formula  symmetry  functional  result
SnGaZn2Pd4  P4/mmm  DFT-r2SCAN  C11 215 GPa; C12 99.6 GPa; C13 145 GPa; C33 165 GPa; C44 65.1 GPa; C66 16.9 GPa
Ag4SiP8  I41/a  DFT-r2SCAN  C11 112 GPa; C12 54.0 GPa; C13 66.0 GPa; C33 139 GPa; C44 50.5 GPa; C66 48.0 GPa
C8H14CuO12  P2_1  r2SCAN+rVV10  C44 7.1 GPa; C55 4.6 GPa; C66 8.8 GPa; C15 4.0 GPa; C25 1.9 GPa; C35 -0.1 GPa
CrInBi2O6  P2_1/c  r2SCAN+U  C11 252 GPa; C12 142 GPa; C13 126 GPa; C22 233 GPa; C23 119 GPa; C33 258 GPa
SnCa  Cmcm  DFT-r2SCAN  C44 23.3 GPa; C55 35.7 GPa; C66 15.8 GPa
InPtGe  P4/nmm  DFT-r2SCAN  C11 151 GPa; C12 103 GPa; C13 96.3 GPa; C33 150 GPa; C44 32.7 GPa; C66 28.3 GPa
CrTeI  Pmmn  r2SCAN+rVV10  C11 77.9 GPa; C12 17.4 GPa; C13 11.3 GPa; C22 94.5 GPa; C23 14.8 GPa; C33 20.0 GPa
Al3VZr2  R-3m  DFT-r2SCAN  C11 233 GPa; C12 60.8 GPa; C13 61.0 GPa; C33 243 GPa; C44 106 GPa; C14 6.3 GPa
Sn2AlLa2  C2/m  DFT-r2SCAN  C46 2.8 GPa
Li2W2O7 (lithium ditungstate)  P-1  DFT-r2SCAN  C11 140 GPa; C12 41.1 GPa; C13 32.7 GPa; C22 111 GPa; C23 52.3 GPa; C33 85.7 GPa
CdC2O4·3H2O  P-1  r2SCAN+rVV10  C11 87.7 GPa; C12 22.8 GPa; C13 23.4 GPa; C22 47.0 GPa; C23 24.9 GPa; C33 38.0 GPa
InNi16La2  R3m  DFT-r2SCAN  C11 247 GPa; C12 111 GPa; C13 94.5 GPa; C33 273 GPa; C44 54.8 GPa; C14 -4.3 GPa
C12H8Ag3N3O7  P-1  r2SCAN+rVV10  C24 2.2 GPa; C25 -3.2 GPa; C26 -1.3 GPa; C34 -6.8 GPa; C35 -17.9 GPa; C36 -2.5 GPa
Bi4Ba3  Fdd2  r2SCAN+rVV10  C44 10.6 GPa; C55 5.9 GPa; C66 18.7 GPa
Ta2CrO5N  P2_1  r2SCAN+U  C44 116 GPa; C55 113 GPa; C66 219 GPa; C15 5.0 GPa; C25 1.6 GPa; C35 10.8 GPa
Au2IrMg8  C2/m  DFT-r2SCAN  C44 40.1 GPa; C55 17.9 GPa; C66 30.9 GPa; C15 -8.0 GPa; C25 -1.2 GPa; C35 7.1 GPa